formula & system & functional & remark & result \\
\hline
the reaction Ti(N(CH3)2)3(Cp)* + H* → Ti(N(CH3)2)3* + CpH* on Si-terminated C49-TiSi2(021) (axes a < c < b) & - & RPBE//rev-vdW-DF2 & this method puts whole depositions too far uphill & reaction energy (each species adsorbed separately) -0.11 eV \\
the reaction SiH3CH3* → SiH2CH3* + H* on Si-terminated PtSi(011) (axes b < a < c) precovered with 7.6 F per nm² & 1.58 nm² cell & rev-vdW-DF2 & not checked against measurements; the surface itself rearranges; the layer rearranges into a lower form than its reference; it may split as it lands; an adsorbed state may be short-lived; the layer has a lower arrangement that the search missed; may include a further rebuilding of the surface & reaction energy (each species adsorbed separately) -0.06 eV \\
the reaction SiCl3CH3* → CH3* + SiCl3* on Sc/Si-terminated ScSi(010) (axes c < a < b) & - & RPBE//rev-vdW-DF2 & not checked against measurements & reaction energy (each species adsorbed separately) -1.14 eV \\
(111) surface of nickel carrying 4.8 Br per nm² on the terrace & etch step *NiBr + *Br → NiBr2(g) (the Ni is an adatom, and takes Br from the terrace), surface area of 0.83 nm² per cell & rev-vdW-DF2//r²SCAN+rVV10 & not checked against measurements; another form of the site takes a further ligand with no barrier & reaction energy (to the adsorbed products, before desorption) -0.55 eV \\
the reaction Al(acac)(CH3)* → Al(CH3)* + acac* on Ru(10-11) & acac: acetylacetonate & RPBE//rev-vdW-DF2 & this method puts whole depositions too far uphill & reaction energy (each species adsorbed separately) 0.36 eV \\
otherwise clean Si0.5Ge0.5(001)-(2×1) coherently strained to Si (−2.0% strain) & reaction SiH2CH3* → SiH2* + CH3* (decomposition of an adsorbed fragment; the group's CH3 moves to a surface Si atom that is two bonds from its site, and its Si atom bonds to a surface Ge atom that is two bonds from its site) at the two atoms of one dimer (Si-SiH2CH3 and Si-H), A = 2.36 nm² per surface cell & rev-vdW-DF2//r²SCAN+rVV10 & not checked against measurements; one random arrangement of the alloy; the reference surface relaxed to a lower form & reaction energy (to the product, at the best site found) -0.19 eV \\
reaction Al(Me-amd)I* → Al(Me-amd)* + I* on Al/Cu-terminated θ-CuAl2(101) & Me-amd: N,N'-dimethylacetamidinate & RPBE//rev-vdW-DF2 & this method puts whole depositions too far uphill & reaction energy (each species adsorbed separately) -0.13 eV \\
Ta(110) with 3.3 Br per nm² on its terrace & etch step *TaBr2 + *Br → TaBr3(g) (the Ta is an adatom, and takes Br from the terrace), 1.23 nm² cell & RPBE//r²SCAN+rVV10 & not checked against measurements & reaction energy (to the adsorbed product in its lowest form found) 0.53 eV \\